Computed values

EuRhAl4SiGe [I4/mmm] was studied in r2SCAN meta-GGA, where its density of states within about 0.4 eV of the Fermi level equals 0.472 states/eV per atom, its spin polarisation near the Fermi level equals 55.69 % and its largest spin moment on one atom equals 6.472 μB.
The neutral carbon vacancy (V_C) (next to 6 W) in TaWC [P-3m1] (periodic cell with 48 atoms) was studied in r2SCAN+SOC, where its density of states within about 0.4 eV of the Fermi level equals 0.329 states/eV per atom.
A tantalum dopant on a copper site (Ta_Cu) in La2Cu2O5 [Pbam] (sublattice concentration 1/8) was studied in HSE06 hybrid DFT (remark: doubtful: the average over energy may be far from the value at the Fermi level itself, and can even change the other way), where its density of states within about 0.4 eV of the Fermi level equals 0.071 states/eV per atom.
Nb2SiSSe [P3m1] was studied in r2SCAN meta-GGA, where its density of states within about 0.4 eV of the Fermi level equals 0.405 states/eV per atom.
CaNi3Al2 [P6/mmm] was studied in HISS, where its density of states within about 0.4 eV of the Fermi level equals 0.260 states/eV per atom.
A neutral palladium-on-silicon antisite defect (Pd_Si) (site 1 of 3) in Sr2Pt3PdSi4 [P-4m2] (periodic cell with 30 atoms) was studied in HSE06 hybrid DFT, where its density of states within about 0.4 eV of the Fermi level equals 0.413 states/eV per atom.
A neutral Zn-on-Pt antisite in Pt2PdZn4 [I4/mmm] (28-atom cell) was studied in r2SCAN+SOC, where its density of states within about 0.4 eV of the Fermi level equals 0.278 states/eV per atom.
Within TM, a platinum dopant on an iron site (Pt_Fe) in Zr2VFe3 [R-3m] (sublattice concentration 1/12) (remark: doubtful) is found to have a density of states within about 0.4 eV of the Fermi level of 0.923 states/eV per atom, a spin polarisation near the Fermi level of -14.82 %, a net spin moment of the cell of 6.301 μB and a largest spin moment on one atom of 1.001 μB.